First-principles data

Formula, Case, Method, Remark, Entropy of reaction at 298 K and 1 bar [J/(mol K)], ΔZPE of reaction [kJ mol⁻¹]
protolysis reaction NbF5(g) + HN(CH3)2(g) → Nb(N(CH3)2)F4(g) + HF(g), -, ωB97X-D3(BJ), -, -7.7, -9.3
the gas-phase protolysis WOCl4 + (CH3)2NNH2 → WO(CH3N(CH3)NH)Cl3 + HCl, -, ωB97X-D3(BJ), -, -36.6, -8.3
the gas-phase insertion NbF5 + SiH2 → Nb(SiH2F)F4, -, ωB97X-D3(BJ), -, -138.5, 16.1
the gas-phase ligand exchange IrH(CO)4 + Al(CH3)3 → Ir(CH3)(CO)4 + AlH(CH3)2, -, ωB97X-D3(BJ), -, -0.9, 0.5
gas-phase reaction HfCpCl3 + Si(OCH3)(OSiH3)3 → Hf(CH3O)CpCl2 + SiCl(OSiH3)3, second reactant: a molecular model of a methoxy group; surface modeled: silica, ωB97X-D3(BJ), -, 3.9, -2.3
protolytic elimination of HCl from SiH2Cl2 + (CH3)3CNH2 to form SiH2ClNHC(CH3)3 in the gas phase, -, ωB97X-D3(BJ), -, -24.4, -10.3
protolytic elimination of HCl from InCl3 + HCOOH to form In(HCOO)Cl2 in the gas phase, -, ωB97X-D3(BJ), -, -24.3, -10.6
vapor-phase abstraction reaction of MoF5 with hydrogen atoms producing MoF4 and HF, -, ωB97X-D3(BJ), -, 39.7, 15.2
ScCl3 + Al(CH3)3 → Sc(CH3)Cl2 + Al(CH3)2Cl (gas-phase ligand exchange), -, ωB97X-D3(BJ), -, 26.6, -2.8
"WOCl4 + NH3 → W(NH2)(OH)Cl4 (addition, gas phase)", -, ωB97X-D3(BJ), -, -145.0, 7.8
formation of TiCl3 and SiCl4 from TiCl4 and SiCl3 via gas-phase abstraction, -, ωB97X-D3(BJ), -, -5.4, 0.6
vapor-phase abstraction reaction of YCl3 with hydrogen atoms producing YCl2 and HCl, -, ωB97X-D3(BJ), -, 41.4, 14.8
gas-phase protolysis Ir(acac)(CO)2 + HN(CH3)2 → Ir(N(CH3)2)(CO)2 + Hacac, "Hacac: acetylacetone (enol), acac: acetylacetonate", ωB97X-D3(BJ), -, 21.9, -3.2
MoBr4 + AlH3 → MoHBr3 + AlH2Br (gas-phase ligand exchange), -, ωB97X-D3(BJ), -, 33.4, 4.0
the gas-phase protolysis Cu(iPr-amd) + N2H4 → Cu(NH2NH) + HiPr-amd, "HiPr-amd: N,N'-diisopropylacetamidine, iPr-amd: N,N'-diisopropylacetamidinate", ωB97X-D3(BJ), -, 19.1, 1.0
gas-phase reaction Al(CH3CH(CH3)O)(CH3)2 + SiH3OH → Al(CH3CH(CH3)O)(OSiH3)(CH3) + CH4, "second reactant: a molecular model of a lone silanol, in its smallest model; surface modeled: silica", ωB97X-D3(BJ), -, -44.0, 3.8
formation of W(SiF3)F5 from WF6 and SiF2 via gas-phase insertion, -, ωB97X-D3(BJ), -, -138.0, 7.1
CrO2Cl2 + AlH3 → CrH(O)2Cl + AlH2Cl (gas-phase ligand exchange), -, ωB97X-D3(BJ), "a species has a lower, rearranged form", 25.1, 3.9
gas-phase protolysis CoCp2 + HI → CoCpI + CpH, -, ωB97X-D3(BJ), -, 52.5, 11.3
gas-phase reaction Si(CH3)2(N(CH3)2)2 + cyclo[OSiH2OSiH2OSiH2] → Si(CH3)2(N(CH3)2)(OSiH2OSiH2OSiH2N(CH3)2), second reactant: a molecular model of a siloxane ring of three Si; surface modeled: silica, ωB97X-D3(BJ), -, -166.9, 5.7
formation of Zn(SiCl3)Cl from ZnCl2 and SiCl2 via gas-phase insertion, -, ωB97X-D3(BJ), -, -156.4, 6.0
gas-phase oxidative addition of NH3 to Rh(Me-amd)(CO) to give RhH(Me-amd)(NH2)(CO), "Me-amd: N,N'-dimethylacetamidinate", ωB97X-D3(BJ), "a species has a lower, rearranged form", -149.5, 0.8
SiH(CH3)3 + BH3 → SiH2(CH3)2 + BH2CH3 (gas-phase ligand exchange), -, ωB97X-D3(BJ), -, 25.6, 2.2
gas-phase reaction MoOF4 + Si(CH3)(OSiH3)3 → MoO(CH3)F3 + SiF(OSiH3)3, second reactant: a molecular model of a methyl; surface modeled: a low-k organosilicate, ωB97X-D3(BJ), -, 18.9, -0.7